{"compound": "Na2AgBi", "space_group": "Cmcm", "method": "r2SCAN meta-GGA", "ΔEf [eV atom⁻¹]": -0.4}
{"compound": "LuSbTe", "space_group": "#139", "method": "r2SCAN meta-GGA", "isotropic shear modulus μ (Hill approximation) [GPa]": 35.90, "Young's modulus (Voigt–Reuss–Hill average) [GPa]": 91.42, "elastic stiffness c11 [GPa]": 122.2, "elastic stiffness c12 [GPa]": 65.61, "elastic stiffness c13 [GPa]": 27.81, "elastic stiffness c33 [GPa]": 122.4}
{"compound": "Mg3ZnO4", "space_group": "C2/m", "system": "+1.5% biaxial strain in the (100) plane", "method": "r2SCAN meta-GGA", "orientation-averaged phonon thermal conductivity at room temperature [W m⁻¹ K⁻¹]": 12.55, "Tr(κL)/3 at room temperature with zero isotopic mass variance [W m⁻¹ K⁻¹]": 12.95}
{"compound": "HfZrSe4", "space_group": "C2/m", "method": "OFR2", "remark": "doubtful: it includes the strain energy of another functional's geometry", "ΔEf [eV atom⁻¹]": -1.5}
{"compound": "VNb2Pt", "space_group": "#131", "method": "DFT-LDA", "D(E) averaged from about 0.2 eV below to about 0.2 eV above EF [states/eV per atom]": 1.408, "largest single-site spin moment (m_max) [Bohr magnetons]": 0.000}
{"compound": "magnesium sesquicarbide", "space_group": "#12", "system": "+3% isotropic strain within the (100) plane", "method": "r2SCAN meta-GGA", "lowest zone-centre optic mode frequency (negative when imaginary) [cm-1]": 201.9}
{"compound": "SrZnSO5", "space_group": "#15", "method": "HISS", "V/N [Å^3/atom]": 11}
{"compound": "Zn5Se2Te3", "space_group": "#119", "method": "DD-PBE0+SOC", "computed direct band gap [eV]": 1.643}